When intermetallic TiNi2Zn [Fm-3m, No. 225] is calculated with r²SCAN, the net moment is 0.0 μB/atom.

When Ca2Pd2Al [Immm] is calculated with r²SCAN, the volume is 22 Å³/atom.

When AcBiTe (actinium bismuth telluride) [P4/nmm, No. 129] is calculated with rev-vdW-DF2, the density is 8.92 g/cm³, the energy above competing phases is -82 meV/atom and the states at Fermi level is 0.19 per eV per atom.

When AlRhTa2O8 (aluminum rhodium tantalum oxide) [Imm2, No. 44] is calculated with a learned potential, quasi-harmonic to first order, on a structure that the potential relaxed and DFT didn't, the thermal expansion along c at 300 K by a learned potential is 5.5 10⁻⁶/K.

When NaZnVO4 [Pc] is calculated with r²SCAN, the volume is 15 Å³/atom.

When BaUO2F4 [C2/m, No. 12] is calculated with an independent-particle absorption spectrum (r2SCAN, shifted to HSE06's gap), the electronic permittivity by independent particles is 2.73, the Abbe number is 59.4, the spread of the onset of absorption between polarisations is 0.35 eV and the calculated height of the onset of absorption above the band gap is 1.26 eV.

When LB4 [I41cd, No. 110] is calculated with HSE06, the calculated band gap is 8.0 eV. When it is measured, the optical gap is 7.3 eV (absorption edge).

We ran r2SCAN+rVV10 on wurtz-stannite Ag2CdGeS4 and found that its lowest optical vibration at Γ is 27 cm⁻¹ and its highest vibration at Γ, with the longitudinal shift is 408 cm⁻¹.

We ran r²SCAN on NaCl-type cadmium(II) selenide and found that its net moment is 0.0 μB/atom.

When C15 ScAl2 [Fd-3m, No. 227] is calculated with r²SCAN, the density is 3.05 g/cm³, the energy above competing phases is -50 meV/atom, the cohesive energy is 4.27 eV/atom and the states at Fermi level is 0.57 per eV per atom. In the lab, it shows a density of 3.017 g/cm³ (X-ray density).

When intermetallic LiMgCdIn [I4/mmm, No. 139] is calculated with r²SCAN, the net moment is 0.0 μB/atom.

We ran r2SCAN+rVV10 on Li5InO4 (lithium indium oxide) [C2/m, No. 12] and found that its energy of formation is -2.0 eV/atom.